DFT results

BiCu$_{2}$AlSe$_{4}$ [#121], n-type conduction / HSE06 with spin–orbit coupling / absolute Seebeck coefficient S(T = 900 K) at doping level N = 1e+18 cm⁻³: 85 μV/K / absolute Seebeck coefficient S(T = 900 K) at doping level N = 1e+19 cm⁻³: -4 μV/K / absolute Seebeck coefficient S(T = 900 K) at doping level N = 1e+20 cm⁻³: -203 μV/K / absolute Seebeck coefficient S(T = 900 K) at doping level N = 1e+21 cm⁻³: -79 μV/K
SrAg$_{2}$SnSe$_{2}$S$_{2}$ [#5], holes / r2SCAN with spin–orbit coupling (remark: The undoped crystal's own electrons and holes change the coefficient by 10 μV/K or more up to 10¹⁸ per cm³ at 600 K and up to 10¹⁹ at 900 K, and the second set's often at heavier doping and lower temperature too. Those values hang on the gap, and on giving electrons and holes the same relaxation time. r2SCAN usually makes a gap too narrow. HSE06 gives these bands a gap of 0.83 eV) / absolute Seebeck coefficient S(T = 900 K) at doping level N = 1e+18 cm⁻³: 40 μV/K / absolute Seebeck coefficient S(T = 900 K) at doping level N = 1e+19 cm⁻³: 262 μV/K / absolute Seebeck coefficient S(T = 900 K) at doping level N = 1e+20 cm⁻³: 158 μV/K
K2TiHF7 [P21/m], electrons / r2SCAN with spin–orbit coupling (remark: The electrons are so heavy that they may hop rather than move in bands, which the calculation assumes) / absolute Seebeck coefficient S(T = 900 K) at doping level N = 1e+18 cm⁻³: -927 μV/K / absolute Seebeck coefficient S(T = 900 K) at doping level N = 1e+19 cm⁻³: -729 μV/K / absolute Seebeck coefficient S(T = 900 K) at doping level N = 1e+20 cm⁻³: -530 μV/K / absolute Seebeck coefficient S(T = 900 K) at doping level N = 1e+21 cm⁻³: -330 μV/K
La$_{6}$Ge$_{3}$S$_{14}$ [#143], n-type conduction / r2SCAN with spin–orbit coupling / absolute Seebeck coefficient S(T = 900 K) at doping level N = 1e+18 cm⁻³: -689 μV/K / absolute Seebeck coefficient S(T = 900 K) at doping level N = 1e+19 cm⁻³: -492 μV/K / absolute Seebeck coefficient S(T = 900 K) at doping level N = 1e+20 cm⁻³: -296 μV/K / absolute Seebeck coefficient S(T = 900 K) at doping level N = 1e+21 cm⁻³: -116 μV/K
ZnSnSbAs [#9], holes / HSE06 with spin–orbit coupling / absolute Seebeck coefficient S(T = 900 K) at doping level N = 1e+18 cm⁻³: 116 μV/K / absolute Seebeck coefficient S(T = 900 K) at doping level N = 1e+19 cm⁻³: 338 μV/K / absolute Seebeck coefficient S(T = 900 K) at doping level N = 1e+20 cm⁻³: 187 μV/K / absolute Seebeck coefficient S(T = 900 K) at doping level N = 1e+21 cm⁻³: 80 μV/K
hexagonal Ga$_{2}$S$_{3}$, holes / HSE06 with spin–orbit coupling / absolute Seebeck coefficient S(T = 900 K) at doping level N = 1e+18 cm⁻³: 726 μV/K / absolute Seebeck coefficient S(T = 900 K) at doping level N = 1e+19 cm⁻³: 528 μV/K / absolute Seebeck coefficient S(T = 900 K) at doping level N = 1e+20 cm⁻³: 330 μV/K / absolute Seebeck coefficient S(T = 900 K) at doping level N = 1e+21 cm⁻³: 133 μV/K
MgCd$_{2}$Te$_{3}$ [#9], n-type conduction / r2SCAN with spin–orbit coupling / absolute Seebeck coefficient S(T = 900 K) at doping level N = 1e+18 cm⁻³: -392 μV/K / absolute Seebeck coefficient S(T = 900 K) at doping level N = 1e+19 cm⁻³: -204 μV/K / absolute Seebeck coefficient S(T = 900 K) at doping level N = 1e+20 cm⁻³: -76 μV/K
defect chalcopyrite HgAl$_{2}$Te$_{4}$, holes / HSE06 with spin–orbit coupling / absolute Seebeck coefficient S(T = 900 K) at doping level N = 1e+18 cm⁻³: 658 μV/K / absolute Seebeck coefficient S(T = 900 K) at doping level N = 1e+19 cm⁻³: 462 μV/K / absolute Seebeck coefficient S(T = 900 K) at doping level N = 1e+20 cm⁻³: 276 μV/K / absolute Seebeck coefficient S(T = 900 K) at doping level N = 1e+21 cm⁻³: 120 μV/K
Sr$_{2}$LaTaO$_{6}$ [#14], n-type conduction / HSE06 with spin–orbit coupling / absolute Seebeck coefficient S(T = 900 K) at doping level N = 1e+18 cm⁻³: -700 μV/K / absolute Seebeck coefficient S(T = 900 K) at doping level N = 1e+19 cm⁻³: -502 μV/K / absolute Seebeck coefficient S(T = 900 K) at doping level N = 1e+20 cm⁻³: -314 μV/K / absolute Seebeck coefficient S(T = 900 K) at doping level N = 1e+21 cm⁻³: -161 μV/K
Ge2O3 [R-3], holes / HSE06 with spin–orbit coupling / absolute Seebeck coefficient S(T = 900 K) at doping level N = 1e+18 cm⁻³: 595 μV/K / absolute Seebeck coefficient S(T = 900 K) at doping level N = 1e+19 cm⁻³: 398 μV/K / absolute Seebeck coefficient S(T = 900 K) at doping level N = 1e+20 cm⁻³: 212 μV/K / absolute Seebeck coefficient S(T = 900 K) at doping level N = 1e+21 cm⁻³: 101 μV/K
antifluorite Rb$_{2}$O, n-type conduction / r2SCAN with spin–orbit coupling / absolute Seebeck coefficient S(T = 900 K) at doping level N = 1e+18 cm⁻³: -509 μV/K / absolute Seebeck coefficient S(T = 900 K) at doping level N = 1e+19 cm⁻³: -313 μV/K / absolute Seebeck coefficient S(T = 900 K) at doping level N = 1e+20 cm⁻³: -136 μV/K
low-cristobalite AlPO$_{4}$, n-type conduction / HSE06 with spin–orbit coupling / absolute Seebeck coefficient S(T = 900 K) at doping level N = 1e+18 cm⁻³: -558 μV/K / absolute Seebeck coefficient S(T = 900 K) at doping level N = 1e+19 cm⁻³: -361 μV/K / absolute Seebeck coefficient S(T = 900 K) at doping level N = 1e+20 cm⁻³: -176 μV/K